First-principles data

formula & space group & theory & result \\
\hline
RbBaNbSe4 & P21/m & r2SCAN+rVV10 & Bader partial charge averaged over Rb sites 0.83 e; Bader partial charge averaged over Ba sites 1.47 e; Bader partial charge averaged over Nb sites 1.67 e; Bader partial charge averaged over Se sites -0.99 e \\
MnP-type platinum monogermanide & - & DFT-r2SCAN & stiffness matrix element C$_{11}$ 236 GPa; stiffness matrix element C$_{12}$ 135 GPa; stiffness matrix element C$_{13}$ 121 GPa; stiffness matrix element C$_{22}$ 225 GPa; stiffness matrix element C$_{23}$ 121 GPa; stiffness matrix element C$_{33}$ 229 GPa \\
sodium copper nickel fluoride Na$_2$CuNiF$_7$ & Imma & DFT-HSE06 & calculated energy band gap 1.85 eV \\
RbV3O8 & P21/m & DFT-HSE06 & calculated E$_g$ (direct) 3.61 eV; calculated band gap with SOC 3.46 eV \\
barium manganese tantalum oxide Ba$_2$MnTaO$_6$ & I4/mmm & r2SCAN+U & stiffness matrix element C$_{11}$ 330 GPa; stiffness matrix element C$_{12}$ 101 GPa; stiffness matrix element C$_{13}$ 92.2 GPa; stiffness matrix element C$_{33}$ 168 GPa; stiffness matrix element C$_{44}$ 93.0 GPa; stiffness matrix element C$_{66}$ 90.7 GPa \\
lithium barium arsenide LiBaAs & P$\bar{6}$m2 & r2SCAN+rVV10 & effective mass of electrons in the (001) plane 0.56 m₀; electron effective mass along the c axis 0.098 m₀ \\
Na2ZnNiF6 & P21/c & r2SCAN+U & Bader partial charge averaged over Na sites 0.91 e; Bader partial charge averaged over Zn sites 1.51 e; Bader partial charge averaged over Ni sites 1.49 e; Bader partial charge averaged over F sites -0.80 e \\
LiBiNiF6 & P42nm & r2SCAN+U & volume per atom 13.1 A^3/atom \\
zirconium palladium silicide Zr$_2$PdSi$_2$ & C2/m & DFT-r2SCAN & Zr 4d orbital occupancy per atom 3.1; occupied Zr 4d band centre relative to E$_F$ -2.24 eV; Pd 4d orbital occupancy per atom 9.2; occupied Pd 4d band centre relative to E$_F$ -4.33 eV; Si 3p orbital occupancy per atom 3.0; occupied Si 3p band centre relative to E$_F$ -3.60 eV \\
PtAg$_4$Au intermetallic & P4/mmm & DFT-r2SCAN & Pt 5d contribution to N(E$_F$) in states per eV per Pt atom 0.48; Ag 4d contribution to N(E$_F$) in states per eV per Ag atom 0.054; Au 5d contribution to N(E$_F$) in states per eV per Au atom 0.072 \\
LaAu2GaSi & P4/nmm & DFT-r2SCAN & Ga 4s orbital occupancy per atom 1.2; occupied Ga 4s band centre relative to E$_F$ -6.55 eV; Ga 4p orbital occupancy per atom 2.3; occupied Ga 4p band centre relative to E$_F$ -3.24 eV; Si 3p orbital occupancy per atom 3.0; occupied Si 3p band centre relative to E$_F$ -3.53 eV \\
BaSnSiSe4 & P21/m & r2SCAN+rVV10 & m$_e$* 0.45 m₀ \\